Al vacancy on Al-terminated D023 Al3Zr(112), ideal bulk truncation, energetically most favorable termination
functional: r²SCAN
remark: not checked against measurements; a lower path may exist; may include the magnetism of the slab's underside
Vineyard attempt frequency (across [-110]): 6.0 THz
magnitude of the saddle's imaginary frequency (across [-110]): 2.0 THz

Al adatom on Al-terminated fluorite PtAl2(111), ideal bulk truncation, energetically most favorable termination
functional: r²SCAN
remark: not checked against measurements
Vineyard attempt frequency: 11 THz
magnitude of the saddle's imaginary frequency: 2.2 THz

the Al adatom on Al-terminated CsCl-type RhAl(111), ideal cut, lowest-energy termination
functional: r²SCAN
remark: not checked against measurements; this ideal face wouldn't be stable in equilibrium
Vineyard attempt frequency: 12 THz
magnitude of the saddle's imaginary frequency: 2.9 THz

Al adatom on Al-terminated θ-CuAl2(001), ideal bulk truncation, energetically most favorable termination
functional: r²SCAN
remark: not checked against measurements
Vineyard attempt frequency: 8.0 THz
magnitude of the saddle's imaginary frequency: 1.4 THz

surface Si vacancy on Si-terminated LaSi2(112) (ThSi2 structure), ideal bulk truncation, energetically most favorable termination
functional: r²SCAN
remark: not checked against measurements; this ideal face wouldn't be stable in equilibrium
Vineyard attempt frequency (across [-110]): 77 THz
magnitude of the saddle's imaginary frequency (across [-110]): 5.2 THz

vacancy left by removing one Si atom from the Sc/Si-terminated (010) surface of CrB-type ScSi, ideal bulk truncation, energetically most favorable termination
functional: r²SCAN
remark: not checked against measurements; uses lower magnetic states in which it wasn't relaxed
Vineyard attempt frequency (along [001]): 270 THz
magnitude of the saddle's imaginary frequency (along [001]): 4.4 THz

CoSi2 (space group Fm-3m), Si_i defect
functional: r²SCAN
remark: not checked against measurements; its lowest form is Si on Co's site plus Co interstitial; the vibrations may not be converged with the k-points
Vineyard attempt frequency: 270 THz

Ni vacancy on Al-terminated D513 Ni2Al3(10-10), ideal bulk truncation, energetically most favorable termination
functional: r²SCAN
remark: not checked against measurements; its lowest form is Al vacancy plus Al on Ni's site; a lower path may exist
Vineyard attempt frequency (along [010]): 170 THz
magnitude of the saddle's imaginary frequency (along [010]): 2.3 THz

Al adatom on Al-terminated L12 Al3Sc(210), ideal bulk truncation, energetically most favorable termination
functional: r²SCAN
remark: not checked against measurements; this ideal face wouldn't be stable in equilibrium
Vineyard attempt frequency (across [001]): 32 THz
magnitude of the saddle's imaginary frequency (across [001]): 3.3 THz

the Si vacancy on Ni-terminated δ-Ni2Si(100), ideal cut, lowest-energy termination
functional: r²SCAN
remark: not checked against measurements; its lowest form is Ni vacancy plus Ni on Si's site; a lower path may exist; uses lower magnetic states in which it wasn't relaxed
Vineyard attempt frequency (along [010]): 13 THz
magnitude of the saddle's imaginary frequency (along [010]): 2.7 THz

vacant Al site on the (111) surface of cubic L12 Al3Lu with mixed Al/Lu termination, unreconstructed surface
functional: r²SCAN
remark: not checked against measurements; this ideal face wouldn't be stable in equilibrium
Vineyard attempt frequency: 38 THz
magnitude of the saddle's imaginary frequency: 2.0 THz

Al adatom on Al/Cu-terminated D513 Cu2Al3(11-20), unreconstructed surface
functional: r²SCAN
remark: not checked against measurements; this ideal face wouldn't be stable in equilibrium
Vineyard attempt frequency (across [001]): 22 THz
magnitude of the saddle's imaginary frequency (across [001]): 1.5 THz

vacant Pd site on the Pd/Si-terminated (10-10) facet of Pd2Si (structure type Fe2P), ideal bulk truncation, energetically most favorable termination
functional: r²SCAN
remark: not checked against measurements; the vibrations may not be converged with the k-points; the crystal distorts easily, so it may depend on the cell; may be far off, as the crystal is nearly unstable
Vineyard attempt frequency (along [001]): 14 THz

Si adatom on a CrB-type ZrSi(111) surface terminated by both Si and Zr atoms, ideal bulk truncation, energetically most favorable termination
functional: r²SCAN
remark: not checked against measurements; the path runs obliquely to this direction
Vineyard attempt frequency (along [1-10]): 5.3 THz
magnitude of the saddle's imaginary frequency (along [1-10]): 4.4 THz

the Au vacancy on Al-terminated fluorite AuAl2(111), ideal cut, lowest-energy termination
functional: r²SCAN
remark: not checked against measurements; its lowest form is Al vacancy plus Al on Au's site; a lower path may exist; this ideal face wouldn't be stable in equilibrium
Vineyard attempt frequency: 500 THz
magnitude of the saddle's imaginary frequency: 2.1 THz

adsorbed atomic Hf on Al-terminated Al3Hf(101) (D0_22 structure), ideal bulk truncation, energetically most favorable termination
functional: r²SCAN
remark: not checked against measurements; its lowest form is Hf on Al's site plus Al adatom; may include the magnetism of the slab's underside; uses lower magnetic states in which it wasn't relaxed
Vineyard attempt frequency (along [010]): 0.71 THz
magnitude of the saddle's imaginary frequency (along [010]): 1.6 THz